| Formula | System | Theory | Remark | Result |
|---|---|---|---|---|
| supported Mn_6 cluster on bare TiN(111), Ti-terminated | lowest heaped or upright form | DFT (PBEsol) | the slab's magnetism may be an artefact | minimum Mn–Mn distance within the cluster 2.20 Å; d_min to surface Ti 2.55 Å; net atomic charge summed over the cluster, Bader method -2.11 e; Hirshfeld net spin population N↑ − N↓ of the cluster 2.2 μ_B; E_adh (vs. isolated cluster at its as-adsorbed geometry, positive if bound) 12.57 eV |
| Mn3 cluster adsorbed on monolayer MoS2 | lowest heaped or upright form | r²SCAN+rVV10 | - | minimum Mn–Mn distance within the cluster 2.60 Å; d_min to surface S 2.26 Å; net atomic charge summed over the cluster, Bader method 1.47 e; Hirshfeld net spin population N↑ − N↓ of the cluster 3.6 μ_B; E_adh (vs. isolated cluster at its as-adsorbed geometry, positive if bound) 3.03 eV |
| supported Mn cluster of 4 atoms on α-SiO2(101) (cristobalite) with 4.9 single SiOH/nm² | lowest heaped or upright form | r²SCAN+rVV10 | its magnetic state differs between methods | minimum Mn–Mn distance within the cluster 2.69 Å; d_min to surface O 2.28 Å; net atomic charge summed over the cluster, Bader method 0.25 e; Hirshfeld net spin population N↑ − N↓ of the cluster 19.7 μ_B; E_adh (vs. isolated cluster at its as-adsorbed geometry, positive if bound) 0.96 eV |